First-principles data

HSE03 predicts that CaZnAsN (space group P4/nmm) has a calculated bandgap of 0.00 eV. HSE06 hybrid DFT predicts that Sc3InAlN5 (space group #107) has a calculated bandgap of 1.43 eV. HISS gives ditantalum silicide (space group #164) ((10-10) plane strained biaxially by -2%) a calculated bandgap of 0.00 eV. When unstrained Ta2Si (I4/mcm) is measured, the band gap is 0 eV (metallic, no gap). HSE06 hybrid DFT gives InGa2AlAs4 (space group I-42m) a calculated bandgap of 1.30 eV. r2SCAN meta-GGA predicts that K4HClBr2 (space group P2/m) (+0.75% biaxial strain in the (001) plane) has a calculated bandgap of 4.29 eV. r2SCAN meta-GGA predicts that CuZr3N4 (space group I4/mmm) has a calculated bandgap of 0.00 eV. HSE06 hybrid DFT predicts that ScAgMo2O8 (space group #119) (P = 7.5 GPa) has a calculated bandgap of 2.20 eV. HSE06 hybrid DFT gives ordered Sn0.2Si0.8 (space group #12) a calculated bandgap of 0.75 eV. r2SCAN meta-GGA gives Hg4S2SeTe (space group #82) a calculated bandgap of 0.00 eV. HSE06 hybrid DFT predicts that NiAs-type barium monoxide ((10-10) plane strained biaxially by +1%) has a calculated bandgap of 3.77 eV. Measurements on unstrained BaO (rocksalt, Fm-3m) find a band gap of 4.0 eV. HSE06 hybrid DFT predicts that KLiMgTe2 (space group #156) has a calculated bandgap of 2.65 eV. OFR2 predicts that Zr2NbCo2 (space group #71) ((001) biaxial strain, ε_∥ = +3.6%, ε_⊥ = 0) has a calculated bandgap of 0.00 eV. HSE06 hybrid DFT predicts that ilmenite cadmium metastannate (space group #148) has a calculated bandgap of 2.84 eV. In experiments on it, the band gap is 3.07 eV (ilmenite). BEEF-vdW gives In6SbAs5 (space group Cm) a calculated bandgap of 0.00 eV. optB86b-vdW predicts that HfPt2Te6 (space group #148) has a calculated bandgap of 0.00 eV. HSE06+D3(BJ) predicts that AlNH2 (space group P3m1) (on the lattice of GaNH2) has a calculated bandgap of 5.62 eV.